- rhombohedral Ti2VNi3 (#166), [1-100] axis strained uniaxially by +1%: LDA DOS near EF (about ±0.2 eV) 1.383 states/eV per atom
- trigonal TiNbAlC (#164): rSCAN DOS near EF (about ±0.2 eV) 0.291 states/eV per atom
- Ti2CuAl (P21/m): vdW-DF DOS near EF (about ±0.2 eV) 0.755 states/eV per atom
- Mg3Pd2Zn (Cmmm): PBEsol DOS near EF (about ±0.2 eV) 0.327 states/eV per atom